Relaxed structures from a DFT study of these cases:
- Zr in place of one Si atom in the top plane of the Ni/Si-terminated NiSi(111) surface; axes b < a < c
- Zr in place of one Si atom 0.3 Å below the Ni/Si-terminated NiSi(111) surface; axes b < a < c
- Zr in place of one Si atom 2.5 Å below the Ni/Si-terminated NiSi(111) surface; axes b < a < c
- Zr in place of one Si atom 4.9 Å below the Ni/Si-terminated NiSi(111) surface; axes b < a < c

They can include metastable forms, forms that only their symmetry keeps from distorting, and reference structures, such as a clean host or a free molecule. Many lattices were held, and may come from another functional. Learned potentials proposed many of the starting structures, and made any amorphous part.

A slab (36 Ni, 39 Si and 1 Zr atoms), relaxed in rev-vdW-DF2 with the first 26 atoms held:
76
Lattice="10.154 0 0 -0.47 7.5943 0 0 0 24.3" pbc="T T F"
Si 8.977 0.833 5.5
Si 3.665 4.63 5.5
Ni 1.128 0.699 5.714
Ni 5.97 4.496 5.714
Si 5.958 2.223 5.849
Si 0.646 6.02 5.849
Si 3.379 1.497 5.925
Si 8.221 5.294 5.925
Ni 8.209 3.022 6.06
Ni 2.897 6.819 6.06
Si 0.36 2.887 6.274
Si 5.202 6.684 6.274
Ni 7.278 0.711 7.01
Ni 1.966 4.508 7.01
Ni 4.285 3.147 7.279
Ni 9.127 6.944 7.279
Si 1.049 0.97 8.015
Si 5.891 4.768 8.015
Ni 3.354 0.836 8.229
Ni 8.196 4.633 8.229
Si 5.605 1.635 8.44
Si 8.184 2.361 8.365
Si 0.293 5.432 8.44
Si 2.872 6.158 8.365
Ni 0.281 3.159 8.575
Ni 5.123 6.956 8.575
Si 2.583 3.021 8.769
Si 7.429 6.818 8.776
Ni 4.186 4.651 9.543
Ni 9.508 0.85 9.556
Ni 6.501 3.293 9.807
Ni 1.178 7.087 9.815
Si 3.234 1.137 10.525
Si 8.088 4.941 10.52
Ni 5.558 0.996 10.72
Ni 0.245 4.798 10.769
Si 0.232 2.516 10.893
Si 5.061 6.322 10.879
Si 7.813 1.764 10.95
Si 2.496 5.577 10.964
Ni 2.459 3.311 11.084
Ni 7.319 7.096 11.094
Si 4.775 3.179 11.292
Si 9.64 6.978 11.353
Ni 6.369 4.81 12.034
Ni 1.56 1.018 12.079
Ni 8.68 3.451 12.259
Ni 3.387 7.249 12.276
Si 5.483 1.308 13.003
Si 0.121 5.044 13.115
Ni 7.78 1.148 13.268
Ni 2.427 4.953 13.272
Si 2.359 2.725 13.432
Si 7.239 6.476 13.403
Si 10.004 1.955 13.467
Si 4.653 5.714 13.471
Ni 4.662 3.457 13.575
Ni 9.515 7.24 13.649
Si 6.973 3.323 13.773
Si 1.691 7.095 13.839
Ni 3.71 1.179 14.366
Ni 8.512 4.957 14.54
Ni 5.477 7.409 14.758
Ni 0.722 3.565 14.946
Si 7.368 1.402 15.631
Ni 9.719 1.358 15.653
Ni 4.488 5.115 15.703
Si 2.178 5.19 15.759
Si 4.443 2.811 15.949
Si 1.965 1.902 16.003
Ni 6.598 3.614 15.953
Si 6.671 5.887 16.026
Si 8.938 6.762 15.995
Ni 1.014 7.259 15.966
Si 8.866 3.373 16.225
Zr 3.543 7.526 16.508

A slab (36 Ni, 39 Si and 1 Zr atoms), relaxed in rev-vdW-DF2 with the first 26 atoms held:
76
Lattice="10.154 0 0 -0.47 7.5943 0 0 0 24.3" pbc="T T F"
Si 8.977 0.833 5.5
Si 3.665 4.63 5.5
Ni 1.128 0.699 5.714
Ni 5.97 4.496 5.714
Si 5.958 2.223 5.849
Si 0.646 6.02 5.849
Si 3.379 1.497 5.925
Si 8.221 5.294 5.925
Ni 8.209 3.022 6.06
Ni 2.897 6.819 6.06
Si 0.36 2.887 6.274
Si 5.202 6.684 6.274
Ni 7.278 0.711 7.01
Ni 1.966 4.508 7.01
Ni 4.285 3.147 7.279
Ni 9.127 6.944 7.279
Si 1.049 0.97 8.015
Si 5.891 4.768 8.015
Ni 3.354 0.836 8.229
Ni 8.196 4.633 8.229
Si 5.605 1.635 8.44
Si 8.184 2.361 8.365
Si 0.293 5.432 8.44
Si 2.872 6.158 8.365
Ni 0.281 3.159 8.575
Ni 5.123 6.956 8.575
Si 2.583 3.021 8.777
Si 7.425 6.813 8.77
Ni 9.503 0.844 9.543
Ni 4.187 4.649 9.543
Ni 6.502 3.301 9.81
Ni 1.175 7.091 9.811
Si 3.22 1.138 10.529
Si 8.088 4.937 10.525
Ni 5.541 0.991 10.724
Ni 0.253 4.802 10.766
Si 7.8 1.755 10.924
Si 0.206 2.523 10.889
Si 2.503 5.57 10.945
Si 5.057 6.312 10.891
Ni 2.464 3.3 11.106
Ni 7.301 7.093 11.083
Si 4.787 3.176 11.291
Si 9.62 6.982 11.33
Ni 1.51 1.026 12.059
Ni 6.393 4.816 12.076
Ni 8.665 3.422 12.239
Ni 3.342 7.251 12.278
Si 5.422 1.277 13.035
Si 0.098 5.085 13.079
Ni 7.75 1.141 13.228
Ni 2.404 4.954 13.248
Si 2.363 2.688 13.44
Si 7.213 6.509 13.421
Si 9.964 1.952 13.529
Si 4.649 5.744 13.461
Ni 4.626 3.465 13.559
Ni 9.477 7.254 13.633
Si 6.926 3.23 13.773
Si 1.635 7.145 13.828
Ni 8.427 4.883 14.371
Ni 3.741 1.21 14.54
Ni 5.532 7.431 14.815
Ni 0.683 3.677 14.891
Si 7.649 1.289 15.666
Ni 9.981 1.276 15.744
Si 2.228 5.232 15.655
Ni 4.605 5.161 15.698
Si 4.51 2.924 15.924
Si 2.059 2.138 16.018
Ni 6.729 3.602 15.975
Si 6.822 5.929 16.011
Ni 1.531 7.488 16.019
Zr 9.553 6.073 16.229
Si 3.742 7.209 16.247
Si 9.007 3.312 16.311

A slab (36 Ni, 39 Si and 1 Zr atoms), relaxed in rev-vdW-DF2 with the first 26 atoms held:
76
Lattice="10.154 0 0 -0.47 7.5943 0 0 0 24.3" pbc="T T F"
Si 8.977 0.833 5.5
Si 3.665 4.63 5.5
Ni 1.128 0.699 5.714
Ni 5.97 4.496 5.714
Si 5.958 2.223 5.849
Si 0.646 6.02 5.849
Si 3.379 1.497 5.925
Si 8.221 5.294 5.925
Ni 8.209 3.022 6.06
Ni 2.897 6.819 6.06
Si 0.36 2.887 6.274
Si 5.202 6.684 6.274
Ni 7.278 0.711 7.01
Ni 1.966 4.508 7.01
Ni 4.285 3.147 7.279
Ni 9.127 6.944 7.279
Si 1.049 0.97 8.015
Si 5.891 4.768 8.015
Ni 3.354 0.836 8.229
Ni 8.196 4.633 8.229
Si 5.605 1.635 8.44
Si 8.184 2.361 8.365
Si 0.293 5.432 8.44
Si 2.872 6.158 8.365
Ni 0.281 3.159 8.575
Ni 5.123 6.956 8.575
Si 2.59 3.022 8.773
Si 7.429 6.828 8.795
Ni 9.507 0.85 9.552
Ni 4.197 4.675 9.584
Ni 6.47 3.29 9.805
Ni 1.202 7.094 9.786
Si 3.267 1.118 10.539
Si 8.047 4.924 10.529
Ni 0.223 4.774 10.658
Ni 5.582 1.024 10.821
Si 7.828 1.793 10.945
Si 0.228 2.522 10.871
Si 5.071 6.353 10.919
Si 2.478 5.591 10.986
Ni 2.48 3.285 11.057
Ni 7.347 7.103 11.144
Si 9.668 6.946 11.281
Si 4.784 3.2 11.368
Ni 1.52 0.989 12
Ni 6.36 4.834 12.065
Ni 8.719 3.468 12.284
Ni 3.373 7.271 12.346
Si 0.172 5.042 12.936
Ni 7.714 1.18 13.221
Si 5.443 1.298 13.164
Ni 2.512 4.823 13.162
Si -0.111 1.955 13.437
Si 2.559 2.484 13.401
Si 7.205 6.462 13.47
Ni 9.357 7.283 13.482
Si 4.671 5.807 13.603
Ni 4.715 3.521 13.67
Si 7.052 3.391 13.842
Zr 1.546 6.983 14.337
Ni 8.745 5.072 14.581
Ni 0.862 3.707 14.746
Ni 3.936 1.225 14.845
Ni 5.683 7.437 14.976
Si 2.892 4.688 15.481
Ni -0.021 1.436 15.641
Si 7.766 1.446 15.604
Ni 5.045 5.146 15.929
Si 2.171 2.255 15.983
Si 5.018 2.866 15.995
Ni 7.096 3.697 16.068
Si 7.169 6.015 16.105
Si 9.447 6.865 16.094
Si 9.295 3.45 16.252
Si 3.654 6.932 16.3
Ni 1.948 0.122 16.667

A slab (36 Ni, 39 Si and 1 Zr atoms), relaxed in rev-vdW-DF2 with the first 26 atoms held:
76
Lattice="10.154 0 0 -0.47 7.5943 0 0 0 24.3" pbc="T T F"
Si 8.977 0.833 5.5
Si 3.665 4.63 5.5
Ni 1.128 0.699 5.714
Ni 5.97 4.496 5.714
Si 5.958 2.223 5.849
Si 0.646 6.02 5.849
Si 3.379 1.497 5.925
Si 8.221 5.294 5.925
Ni 8.209 3.022 6.06
Ni 2.897 6.819 6.06
Si 0.36 2.887 6.274
Si 5.202 6.684 6.274
Ni 7.278 0.711 7.01
Ni 1.966 4.508 7.01
Ni 4.285 3.147 7.279
Ni 9.127 6.944 7.279
Si 1.049 0.97 8.015
Si 5.891 4.768 8.015
Ni 3.354 0.836 8.229
Ni 8.196 4.633 8.229
Si 5.605 1.635 8.44
Si 8.184 2.361 8.365
Si 0.293 5.432 8.44
Si 2.872 6.158 8.365
Ni 0.281 3.159 8.575
Ni 5.123 6.956 8.575
Si 2.588 3.032 8.78
Si 7.431 6.825 8.801
Ni 9.51 0.846 9.552
Ni 4.192 4.675 9.576
Ni 6.48 3.292 9.791
Ni 1.209 7.088 9.793
Si 3.262 1.14 10.531
Si 8.058 4.911 10.534
Ni 0.239 4.778 10.698
Ni 5.586 1.016 10.75
Si 7.826 1.782 10.946
Si 0.21 2.532 10.871
Si 5.055 6.353 10.911
Si 2.479 5.589 11.039
Ni 2.468 3.311 11.088
Ni 7.346 7.092 11.154
Si 4.775 3.189 11.322
Si 9.668 6.932 11.275
Ni 1.506 1.011 11.963
Ni 6.333 4.815 12.042
Ni 8.716 3.45 12.288
Ni 3.365 7.29 12.315
Si 5.478 1.3 13.048
Si 0.133 5.015 13.026
Ni 7.718 1.161 13.231
Ni 2.423 4.87 13.306
Si 2.487 2.547 13.431
Si -0.116 1.921 13.468
Si 7.112 6.438 13.463
Ni 9.255 7.231 13.455
Ni 4.709 3.509 13.605
Si 4.578 5.784 13.601
Si 7.009 3.335 13.797
Zr 1.473 7.194 14.222
Ni 8.603 4.972 14.545
Ni 3.937 1.251 14.608
Ni 0.852 3.583 14.897
Ni 5.608 7.42 14.946
Si 7.657 1.387 15.632
Ni 10.061 1.329 15.677
Si 2.477 5.005 15.779
Ni 4.766 5.182 15.887
Si 4.617 2.945 15.998
Ni 6.837 3.608 16.013
Si 9.265 6.743 15.987
Si 2.214 1.922 16.123
Si 6.983 5.907 16.073
Si 9.1 3.357 16.211
Si 3.621 7.185 16.26
Ni 1.325 7.22 16.652

A slab (36 Ni, 39 Si and 1 Zr atoms), relaxed in rev-vdW-DF2 with the first 26 atoms held:
76
Lattice="10.154 0 0 -0.47 7.5943 0 0 0 24.3" pbc="T T F"
Si 8.977 0.833 5.5
Si 3.665 4.63 5.5
Ni 1.128 0.699 5.714
Ni 5.97 4.496 5.714
Si 5.958 2.223 5.849
Si 0.646 6.02 5.849
Si 3.379 1.497 5.925
Si 8.221 5.294 5.925
Ni 8.209 3.022 6.06
Ni 2.897 6.819 6.06
Si 0.36 2.887 6.274
Si 5.202 6.684 6.274
Ni 7.278 0.711 7.01
Ni 1.966 4.508 7.01
Ni 4.285 3.147 7.279
Ni 9.127 6.944 7.279
Si 1.049 0.97 8.015
Si 5.891 4.768 8.015
Ni 3.354 0.836 8.229
Ni 8.196 4.633 8.229
Si 5.605 1.635 8.44
Si 8.184 2.361 8.365
Si 0.293 5.432 8.44
Si 2.872 6.158 8.365
Ni 0.281 3.159 8.575
Ni 5.123 6.956 8.575
Si 2.574 3.019 8.781
Si 7.432 6.791 8.76
Ni 9.475 0.85 9.438
Ni 4.154 4.627 9.538
Ni 6.509 3.274 9.824
Ni 1.177 7.099 9.797
Si 3.258 1.145 10.507
Si 8.07 4.895 10.519
Ni 5.519 0.993 10.749
Ni 0.226 4.762 10.807
Si 7.827 1.707 10.93
Si 0.283 2.422 10.899
Si 4.937 6.267 10.904
Si 2.431 5.576 10.987
Ni 7.062 7.027 10.992
Ni 2.488 3.319 11.099
Si 4.788 3.16 11.339
Zr 9.456 7.151 11.628
Ni 1.737 1.078 12.133
Ni 6.37 4.778 12.068
Ni 8.742 3.404 12.269
Ni 3.379 7.228 12.311
Si 5.484 1.24 13.089
Ni 7.822 1.044 13.183
Si 0.162 4.982 13.201
Ni 2.492 4.934 13.309
Si 2.451 2.718 13.492
Si 4.704 5.713 13.503
Si 7.233 6.406 13.503
Si 10.031 1.811 13.575
Ni 4.728 3.426 13.645
Si 7.048 3.23 13.759
Si 1.638 7.068 13.821
Ni 9.503 7.126 14.129
Ni 3.719 1.118 14.525
Ni 8.539 4.886 14.653
Ni 0.708 3.518 14.923
Ni 5.549 7.35 14.915
Si 7.564 1.311 15.629
Si 2.182 5.093 15.731
Ni 4.567 5.12 15.74
Ni 9.909 1.348 15.915
Ni 6.628 3.527 15.929
Si 4.408 2.886 15.978
Ni 1.278 7.305 16.038
Si 2.062 1.997 16.069
Si 6.864 5.821 16.109
Si 3.562 7.106 16.21
Si 8.896 3.326 16.313
Si 9.156 6.705 16.382
